DFT results

AlNi in Pm-3m, Ag in solid solution, chemical-potential range limited by precipitation of the pure elements or by vacancies forming spontaneously, without other compounds as competing phases
functional: optB86b-vdW on r²SCAN geometries
remark: the same calculation in r2SCAN missed its lab check; this route is in doubt
activation energy for Ni-vacancy-mediated diffusion at equilibrium under Ni-rich conditions, referenced to the most stable site: 4.77 eV
Q (V_Ni mechanism, equilibrium, Al-rich, from the most stable site): 2.41 eV